Calculated properties

Within r2SCAN, Hf0.5Zr0.5O2, tetragonal, S.G. P42/nmc, cation sites 9.38% Sc and 9.38% P (fully relaxed, single Hf13Zr13Sc3P3O64 SQS) (remark: not checked against measurements; the tetragonal cell is distorted, and is tetragonal only on average; the cell is held, and may deform if free) is found to have a mean optical dielectric constant of 4.64.

Within RPBE, grain-boundary diffusion of La along the Σ11 (113)[1-10] symmetric tilt boundary of fcc Rh (remark: the same calculation in r2SCAN missed its lab check) is found to have a migration energy of the substitutional lanthanum–rhodium vacancy complex along [1-10] of 2.91 eV and a migration energy of the substitutional lanthanum–rhodium vacancy complex along [33-2] of 3.26 eV.

Within r2SCAN on HSE06 geometries, the (Sc_Mg–F_O) defect complex in magnesium monoxide (space group Fm-3m) (charge 0, spin 1, about Cs symmetry, nucleus: O with 6 Mg at 2.10 to 2.13 Å, 4.56 Å from the atom with the most spin, mean of 2 alike) (remark: the ground state is unsure) is found to have a ¹⁷O quadrupole coupling constant of 0.36 MHz and an integrated spin magnetization in the atom's Voronoi volume of 0.010 electrons.

Within rev-vdW-DF2, the reaction Ni(CH2CHCH2)(Cp)* → Ni(CH2CHCH2)* + (Cp)* on Ni-terminated δ-Ni2Si(100) (axes b < a < c) precovered with 22.9 Ni per nm² (surface cell area 1.05 nm²) (remark: this method missed its lab check on clean surfaces' barriers; the program warned about an electronic state; it binds differently on the clean surface) is found to have a difference in gas-referenced transition-state energy between the covered and clean surfaces (covered − clean) of -0.73 eV.

Within HSE06 on r2SCAN geometries, an In atom (bonded to 5 O; to 6 O without the defect; 3.59 Å from the defect) at an O vacancy with one H 2.3 Å away (charge -1; as H on metal; the missing O was bonded to 4 In; the metals nearest to the vacant site are Ga at 1.6 Å, In at 2.2 Å, In at 2.3 Å, In at 2.6 Å and In at 3.7 Å) in indium gallium oxide (amorphous, 3 In per 1 Ga) (remark: such values missed their lab check, which had only other elements; a learned potential made the glass; it may ionize in a larger cell; metals trap two of the electrons, and in HSE06 such forms are almost never as stable as charge +1) is found to have an indium-115 quadrupolar coupling C_Q of 351 MHz.

Within DD-r2SCAN, Al on C's site next to interstitial C in C (space group Fd-3m) (in its lowest form at each charge) is found to have a relaxation volume in charge state 0 of 19.0 Å^3, a lowest (most negative or least positive) strain derivative of the formation energy among defect orientations, (001) biaxial tension, q = 0 of -1283 meV/%, a (dE_f/dε_∥)_max over orientations, (001) biaxial strain, tension positive, q = 0 of -716 meV/%, a lowest slope of formation energy vs. tensile strain among defect orientations, uniaxial stress along [110], charge 0 of -677 meV/% and a dE_f/dε for uniaxial stress ∥ [110] (ε > 0 in tension, q = 0, max. over orientations) of -300 meV/%.

The reaction O-H* + SiBr4 → O-SiBr3* + HBr (first ligand exchange) on hydroxylated monoclinic HfO2(-111), with 2.3 terminal OH and 2.3 bridging OH per nm² (1.31 nm² supercell) was studied in r2SCAN+rVV10, where its vacuum-aligned highest occupied eigenvalue of the initial slab equals -7.02 eV, its lowest unoccupied orbital energy of the unreacted slab on the vacuum scale equals -2.18 eV and its change in outward dipole moment per cell from the initial surface to the transition state equals -0.14 e Å.

Within ωB97M-V/SMD//B3LYP-D4, the aqueous cleavage of the Si-O bond of Si(CH3)(OH)2-OSiH3 (a cluster model of a low-k organosilicate) by H2O2 (keeping its O-O bond) (3 additional explicit water molecules, 1 M etchant, associative mechanism) (remark: this method missed its lab check) is found to have a gas-phase electronic term ΔE‡_gas of the Gibbs energy of activation at 25 °C of -34.3 kJ mol⁻¹, a continuum solvation term of the activation Gibbs energy ΔG‡ at 25 °C of 67.0 kJ mol⁻¹, a ZPE correction to the activation free energy at 25 °C of 10.7 kJ mol⁻¹, a thermal enthalpy contribution to the Gibbs free energy of activation at 25 °C of -5.3 kJ mol⁻¹ and an entropic component of the activation free energy (−TΔS, 25 °C) of 63.6 kJ mol⁻¹.

Within RPBE on r2SCAN geometries, one impact of a neutral 25 eV Ar atom on β-Si3N4(0001) surface with 6.0 OH/nm² and 6.0 NH/nm² (incident along the normal, aimed at a point 0.1 Å from the highest Si atom, on a line that passes 0.96 Å from O 1.2 Å above the top and 1.84 Å from H 1.1 Å above the top, slab at 0 K, at the moment of the greatest force on the projectile) (remark: not checked against measurements; one trajectory, not a mean) is found to have an E_pot relative to the resting slab plus the isolated projectile of 6.52 eV.

A Ti atom (bonded to 4 N at 2.02 to 2.10 Å and 1 O at 2.35 Å; 2.2 Å from the defect's centre; in the electrode's outer plane) at an N vacancy (in the electrode's outer plane) in a stack of monoclinic HfO2(010) between TiN(001) electrodes was studied in LAK ΔSCF on r2SCAN geometries (remark: atoms' shifts narrowly missed their lab check; one small model of the interface; the stack has a lower, rebuilt form), where its Ti 2p3/2 BE (vs. E_F, calibrated to one measured line) equals 454.62 eV and its ΔBE of Ti 2p (reference: mean line inside the electrode, defect absent) equals -0.34 eV.

Within LDA, antipolar orthorhombic (Pbca) ZrO2 with Sc on 3.12% of the cation sites and V on 3.12% of the cation sites (stress-free, one quasi-random Zr30ScVO64 cell) (remark: not checked against measurements) is found to have an energy relative to the polar orthorhombic Pca2_1 phase of -9.3 meV per formula unit.

The reaction Si-N + CH3OH → Si-OCH3 + H-N of one molecule with one Si-N bond in non-crystalline Si2N2O (for a single 1.73 Å bond selected for its low transition-state energy, attacked Si coordinated by 1 O and 3 N, leaving N by 3 Si at 93° and 156° to that bond) was studied in rev-vdW-DF2 on r2SCAN+rVV10 geometries (remark: not checked against measurements; a learned potential made the glass; other bonds change too), where its energy of the pre-reaction complex relative to the gas-phase molecule and the bare glass equals 0.04 eV.

Within rev-vdW-DF2, an ordered monolayer of the phosphonic acid C11H23O3P (R-PO(OH)2 → RPO3H* + ½ H2, R = undec-10-enyl) on adsorbate-free Pt(111) surface (remark: this kind of calculation missed its lab check; at one density or more, includes a rearrangement of the surface) is found to have an optimal packing density among 3.75, 4.28 and 5 (lowest energy per molecule) of 3.75 molecules/nm².

An unsupported Ø 0.43 nm nanowire with [110] axial orientation, made of hafnium(III) nitride (space group Fm-3m) (wire stoichiometry Hf2N2, 4 atoms in the 1D unit cell) was studied in RPBE on rescaled r2SCAN geometries, where its maximum magnetic moment per atomic site equals 0.32 μB, its minimum local magnetic moment (negative if antiparallel to the largest) equals -0.32 μB and its net magnetic moment per 4-atom cell (sum of atomic moments) equals 0.00 μB.

Within G0W0 from r2SCAN + r2SCAN relaxation energies, the Sn_S defect in Zn4SeS3 (space group P-43m) (ordered phase of the alloy) (remark: the host's gap may be too narrow; not converged with the cell's size; not checked against measurements) is found to have a (+1/+2) defect level above the top of the valence band of 0.98 eV.

Within r2SCAN on HSE06 geometries, Be on Al's site in alpha-Al2O3 (space group R-3c) (charge 0, spin 1/2, about C1 symmetry, nucleus: Al with 6 O at 1.86 to 2.00 Å, 2.0 Å from the atom with the most spin) (remark: the isotropic part lacks core polarization) is found to have a ²⁷Al Fermi contact coupling A_iso of -11.2 MHz and a ²⁷Al anisotropic hyperfine constant b (A∥ = a + 2b) of 0.68 MHz.

The reaction Sb(CH3)3(g) → Sb(CH3)2* + CH3* (dissociative adsorption) at two atoms of one trimer (bare As and bare As) on GaAs(111)B-2×2 free of foreign adsorbates (1.66 nm² surface cell) was studied in r2SCAN+rVV10 (remark: not checked against measurements; other bonds change too), where its product energy referenced to the separated reactants equals 0.45 eV.

Within collision-limit rate theory on PBE0-D3(BJ)//ωB97X-D3(BJ), the gas-phase ligand exchange GaH2(CH3) + BH3 → GaH3 + BH2CH3 (remark: not checked against measurements; no saddle was found, and the real rate may be far lower; the pair may be trapped as a complex) is found to have an upper limit to log₁₀ k at 100 °C (high-pressure limit, k in cm³ molecule⁻¹ s⁻¹) of -9.2, an upper limit to log₁₀ k at 200 °C (high-pressure limit, k in cm³ molecule⁻¹ s⁻¹) of -9.1, an upper limit to log₁₀ k at 300 °C (high-pressure limit, k in cm³ molecule⁻¹ s⁻¹) of -9.1 and an upper limit to log₁₀ k at 400 °C (high-pressure limit, k in cm³ molecule⁻¹ s⁻¹) of -9.1.

Within r2SCAN+rVV10, wurtzite GaN with Be on 4.17% of the cation sites and Ge on 4.17% of the cation sites (stress-free, one quasi-random Ga44Be2Ge2N48 cell) (remark: this method missed its lab check) is found to have a high-frequency relative permittivity ε_∞ perpendicular to c of 5.36 and a high-frequency relative permittivity ε_∞ along c of 5.52.

Within RPBE//rev-vdW-DF2, the elementary step H2* + I* → HI* + H* on Mo5Si3(110) with Si termination is found to have an E_act vs. separately adsorbed reactants of 1.48 eV.

Within HSE06 on r2SCAN geometries, an O atom (bonded to 3 Ga; to 2 Ga without the defect; 2.53 Å from the defect) at interstitial H (charge -1; as H on metal; nearest metals Ga at 1.5 Å, In at 2.5 Å, Ga at 2.8 Å, Ga at 2.9 Å and Ga at 3.2 Å) in amorphous In-Ga oxide (In:Ga = 1:5) (remark: such values missed their lab check; a learned potential made the glass; usually not the lowest form at this charge) is found to have a C_Q(¹⁷O) of 5.41 MHz.

a dangling bond of N3≡Ga• type near the GaN(1-100)/SiO2 interface (0.7 Å into the GaN from interface 2, total charge 0, reaction: Ga• + HF → Ga-F + H) was studied in HISS + transition-state theory with a kT/h prefactor (remark: one path at one site in one model; an end point may not be fully relaxed; more than one step, with one saddle converged; not checked against measurements), where its decadic logarithm of the forward rate constant in 1/s, corrected for zero-point energy, at 125 °C equals -5.8, its decadic logarithm of the forward rate constant in 1/s, corrected for zero-point energy, at 400 °C equals 2.1, its log10 of the reverse-reaction rate per second with zero-point vibrational energy correction, 125 °C equals 0.5 and its log10 of the reverse-reaction rate per second with zero-point vibrational energy correction, 400 °C equals 5.8.

Within r2SCAN+rVV10, a 4-layer stack of GaSe in AbbA CaaC BccB CbbC stacking (stacking listed bottom to top, anions in uppercase) (remark: not checked against measurements) is found to have a projected weight of the lowest-energy conduction band state on layer 1 from the bottom of 17 %, a projected weight of the lowest-energy conduction band state on layer 2 from the bottom of 30 %, a projected weight of the lowest-energy conduction band state on layer 3 from the bottom of 32 % and a projected weight of the lowest-energy conduction band state on layer 4 from the bottom of 20 %.

The K_Ga defect in β-gallium sesquioxide (space group C2/m) (charge +1, spin 3/2, on the Ga site with 4 O at a mean 1.84 Å, about C1 symmetry, nucleus: K with 6 O at 2.22 to 3.22 Å, part of the defect, 2.22 Å from the atom with the most spin) was studied in DD-PBE0 on HSE06 geometries (remark: a lower, rearranged state exists; the sign means little, as η is near 1), where its ³⁹K quadrupole coupling χ = eQV_zz/h equals -4.48 MHz.